DFT results

Fm-3m LiF(100) on I4/mcm SrS2(112) was studied in r2SCAN+rVV10, where its work of separation equals 0.499 J m⁻², its shortest film–substrate distance equals 2.38 Å and its interface dipole potential equals -1.06 eV.
a hexagonal La (0001)/ZnO (0001)A stack was studied in r2SCAN+rVV10 (remark: this method failed a lab check: work of separation), where its work of separation equals 3.04 J m⁻².
a LiCl (100)/Na4OI2 (001) stack was studied in r2SCAN+rVV10, where its work of separation equals 0.170 J m⁻², its shortest film–substrate distance equals 3.23 Å and its interface dipole potential equals -0.185 eV.
Within r2SCAN+rVV10, I-42m Zr3GeO8(101) on P31c Si3N4(10-10) is found to have a work of separation of 2.62 J m⁻², a shortest film–substrate distance of 1.57 Å and an interface dipole potential of 0.208 eV.
a PdCoO2 (01-12)/CdCN2 (11-20) stack was studied in r2SCAN+rVV10 (remark: this method failed a lab check: work of separation), where its work of separation equals 0.942 J m⁻².
Within r2SCAN+rVV10, a Nb2C (201)/TaB2 (10-11) stack is found to have a work of separation of 3.63 J m⁻², a shortest film–substrate distance of 1.62 Å and a work function of the film minus that of the substrate of -0.693 eV.
Fm-3m CaSe(100) on F-43m TiNiSn(100) was studied in r2SCAN+rVV10, where its work of separation equals 1.60 J m⁻², its shortest film–substrate distance equals 2.50 Å and its interface dipole potential equals -1.63 eV.
a BeO (0001)A/NaRhO2 (0001) stack was studied in r2SCAN+rVV10, where its work of separation equals 1.23 J m⁻², its shortest film–substrate distance equals 1.86 Å and its interface dipole potential equals 0.768 eV.